At the RPBE ΔSCF on r2SCAN+rVV10 geometries level, a surface Ti atom (bonded to 8 Si, and to Cl of the adsorbate; 0.1 Å above the adsorbate-free surface's top heavy atom; one of 3 alike) beside reacted GaCl3 (split into Ga (on Si) and 3 × Cl (on Ti)) on pristine C54 TiSi2(001) (adsorption density 0.64 nm⁻²) (remark: its lab check passed, but had no case like this; the thin slab distorts; the surface is metastable, as it has a lower form; its calibration, in a metal, may not carry over; other products may be lower) shows a binding energy of the Ti 2p3/2 photoemission line (zero at the Fermi level, calibrated using one measured line) of 454.18 eV.

At the r2SCAN ΔSCF on r2SCAN+rVV10 geometries level, a Ti atom (in C9H24N3Ti; bonded to 3 N, and to O of the surface) of the adsorbed product of the step O-H* + Ti(NEtMe)4 → O-Ti(NEtMe)3* + HNEtMe on hydroxylated anatase TiO2(001), with 4.7 terminal OH per nm² (coverage 0.78 per nm²) (remark: its lab check passed, but had no case like this; the real surface's full reconstruction is left out; its calibration, in a metal, may not carry over; the product may have lower forms; less sure for a transition metal in a compound) shows a Ti 2p3/2 core-level binding energy (CLBE, from the surface's pre-adsorption vacuum level, aligned to one measured peak) of 460.89 eV.

According to RPBE ΔSCF on r2SCAN+rVV10 geometries, a Ti atom (in C9H21O3Ti; bonded to 3 O, and to N of the surface) of the adsorbed product of the step Ti(OiPr)4 → Ti(OiPr)3* + OiPr* on bare TiN(100) (coverage 0.86 per nm²) (remark: its lab check passed, but had no case like this; not fully relaxed in its magnetic state; its calibration, in a metal, may not carry over; the product may have lower forms; less sure for a transition metal in a compound) has a binding energy of the Ti 2p3/2 photoemission line (zero at the Fermi level, calibrated using one measured line) of 454.78 eV.